At the HSE06-D3(BJ)//r2SCAN+rVV10 with a CCSD(T) cluster correction level, the etch step (*N)2(*NH)SiBr + HF(g) + H2O(g) → (*N)2SiBrF···*NH2 + H2O(g) (HF adding across the Si-N back bond (to *NH), with H2O as the proton's relay) on β-Si<sub>3</sub>N<sub>4</sub>(0001) slab capped with 6.0 NH<sub>2</sub>/nm² and 6.0 NH/nm² (periodic slab with a lateral area of 1.50 nm²) (remark: r2SCAN+rVV10 missed its lab check on barriers; a proton is already shared or passed in the adsorbed state) shows a forward barrier from the adsorbed state of 1.90 eV.
At the rev-vdW-DF2//r2SCAN+rVV10 level, the reaction O-H* + BH3 → O-BH2* + H2 (first ligand exchange) on α-cristobalite SiO<sub>2</sub>(101) with a single-silanol density of 4.9 nm⁻² (periodic cell with a 1.63 nm² cross section) (remark: r2SCAN+rVV10 missed its lab check on barriers) shows a forward barrier from the adsorbed state of 0.80 eV, a TS energy relative to isolated reactants of -0.07 eV and an E<sub>a</sub>,rev (from adsorbed products) of 1.37 eV.
At the RPBE//r2SCAN+rVV10 level, the etch step (*Ge)2SiCl2 → the surface without it + SiCl2(g) (SiCl2 leaving; once the site has reacted with 1 HCl) on (100) surface of Si<sub>0.5</sub>Ge<sub>0.5</sub> in the 2×1 reconstruction with one Cl at each end of every dimer (at the Si that starts bonded to Cl at 2.05, Cl at 2.07, Ge at 2.40 and Ge at 2.41 Å, whose 2.41 Å bond breaks, whose 2.40 Å bond breaks, 1.22 nm² cell) (remark: r2SCAN+rVV10 missed its lab check on barriers; includes the strain of a crowded layer; one random arrangement of the alloy; the saddle may be that of another motion) shows an activation energy of 1.14 eV, a reverse barrier height measured from the adsorbed product state of 0.20 eV and an overall energy barrier (largest increase from any state to a subsequent one, including desorption) of 1.14 eV.
At the HSE06-D3(BJ)//r2SCAN+rVV10 level, the etch step (*Ge)2GeF2 + HF(g) + HF(g) → (*Ge)GeF3 + *GeH + HF(g) (HF breaking the Ge-Ge back bond, with a second HF as the proton's relay; once the site has reacted with 1 HF) on Ge(111) with a single hydrogen atom chemisorbed on each first-layer germanium atom (periodic slab with a lateral area of 1.25 nm²) (remark: r2SCAN+rVV10 missed its lab check on barriers; a lower path may exist) shows a forward barrier from the adsorbed state of 2.67 eV, a TS energy relative to isolated reactants of 1.81 eV and a reverse barrier height measured from the adsorbed product state of 2.05 eV.
At the r2SCAN+rVV10 level, the reaction SnCl2(g) + H* → SnHCl2* (insertion in a surface bond) at a surface Si atom on hydrogen-terminated Si(111) surface (periodic cell with a 1.15 nm² cross section) (remark: not checked against measurements) shows a forward barrier from the adsorbed state of 1.43 eV, a TS energy relative to isolated reactants of 0.96 eV, a reverse barrier of 1.43 eV and an overall E<sub>a</sub> (max. rise from any state to a later state) of 1.43 eV.
According to HSE06-D3(BJ)//r2SCAN+rVV10, the reaction O-H* + Ta(NtBu)(NEt2)3 → O-Ta(NtBu)(NEt2)2* + HNEt2 (first ligand exchange) on monoclinic HfO<sub>2</sub>(001) with a bridging hydroxyl coverage of 7.6 OH/nm² (1.06 nm² slab cell) (remark: r2SCAN+rVV10 missed its lab check on barriers; a lower path may exist; crowded by its periodic images) has an E<sub>a</sub> (relative to the adsorbed state) of 0.52 eV, an E<sub>TS</sub> relative to separated reactants of -1.38 eV and an activation energy of the reverse reaction starting from the adsorbed products of 0.66 eV.
At the ωB97M-V//r2SCAN+rVV10 level, the reaction O-AlMeCl* + H2O → O-AlCl(OH)* + CH4 (co-reactant's ligand exchange; following O-H* + AlMe2Cl → O-AlMeCl* + CH4; the grafted Al is bonded to one O and one OH of the surface) on hydroxylated hexagonal La<sub>2</sub>O<sub>3</sub>(0001) surface with 10.0 OH/nm² (1.20 nm² slab cell) (remark: r2SCAN+rVV10 missed its lab check on barriers; a higher saddle may lie on the way; the barrier may be largely the molecule's release from another site; the saddle covers only a later part of the step) shows an E<sub>a</sub> (relative to the adsorbed state) of 1.35 eV and an E<sub>TS</sub> relative to separated reactants of 0.51 eV.
According to HSE06-D3(BJ)//r2SCAN+rVV10, the etch step *InF + F2(g) → *InF-F + F (on 1 As), where F is shared with In (F2 splitting its F-F bond; once the site has reacted with 1 F2) on unpassivated InAs(110) surface (lateral cell area of 1.57 nm²) (remark: not checked against measurements; a barrierless path may exist; a higher saddle may lie on the way; a lower path may exist; the saddle covers only a later part of the step) has an activation energy from the initial state of 0.27 eV and a transition state energy with respect to the separated reactants of -5.37 eV.
According to r2SCAN on r2SCAN+rVV10 geometries, the reaction Si-O + H2S → Si-SH + H-O of one molecule with one Si-O bond in Si<sub>2</sub>N<sub>2</sub>O glass (scission of a representative 1.61 Å bond, with 1 O and 3 N around the attacked silicon and 2 Si subtending 163° at the leaving oxygen) (remark: barely checked against measurements; a learned potential made the glass; other bonds change too; probably about 0.2 eV too low, to judge by coupled cluster on molecules; the highest of 2 saddles; includes the molecule's move from another atom, where it may react more easily; a higher saddle may lie on the way) has a transition-state energy above the molecule's lowest state beside the bond of 2.61 eV.
According to rev-vdW-DF2//r2SCAN+rVV10, the etch step NF3(g) → F (on 1 C) + NF2 (near the surface, with no covalent bond to it) (NF3 breaking its N-F bond) on clean C(100)-(2×1) diamond with symmetric dimers (periodic slab with a lateral area of 1.01 nm²) (remark: not checked against measurements; its electronic state is in doubt; r2SCAN+rVV10's magnetism here may be an artefact) has a forward barrier from the adsorbed state of 0.26 eV, a TS energy relative to isolated reactants of 0.11 eV and an overall reaction barrier, taken as the greatest climb from any state to one after it of 0.26 eV.